First-principles data

At the a constant relaxation time in r²SCAN with spin-orbit coupling level, K₂AuAlAs₂ (No. 84) (temperature: 300, doping: 20) shows a Seebeck coefficient with 10²⁰ electrons per cm³ at 300 K from the bands alone of -217 μV/K and a Seebeck coefficient with 10²⁰ holes per cm³ at 300 K from the bands alone of 157 μV/K.

At the a constant relaxation time in r²SCAN with spin-orbit coupling level, SrCaSn (No. 216) (temperature: 300, doping: 20) shows a Seebeck coefficient with 10²⁰ electrons per cm³ at 300 K from the bands alone of -132 μV/K and a Seebeck coefficient with 10²⁰ holes per cm³ at 300 K from the bands alone of 323 μV/K.